Task: estimate the PBE result for a film, in (001) orientation, of Fe (roughly 7 Å in thickness, outermost Fe sites occupied by Ti).
Answer: average DOS within approximately ±0.2 eV of the Fermi level 1.156 states/eV per atom, spin polarization near E$_{F}$ 14.39 % and largest on-site spin moment 2.748 μ_B